Computed values

HSE06 gives Cl on O's site in YScO3 (P63cm) (site 6c at 0.36 0 0.44) (remark: further charges may be stable) an ε(0/+) − Ev of 4.45 eV and an Ec − ε(0/+) of 0.42 eV.